{"formula": "RbMnGaF6", "sg": "P312", "xc": "DFT-HSE06", "calculated direct band gap [eV]": 5.03, "calculated band gap including spin-orbit coupling [eV]": 5.02}